Computed values

r2SCAN+rVV10//rev-vdW-DF2 predicts that CH2CH2OH on the (110) surface of molybdenum precovered with 1.7 C6H6 species per nm² (cell cross-section 1.75 nm^2) (remark: the same calculation in rev-vdW-DF2 missed its lab check on clean surfaces; the clean surface was searched harder than the layer; the clean surface's cell may differ in width) has an adsorption energy relative to that on the clean surface (positive = destabilized) of 0.29 eV.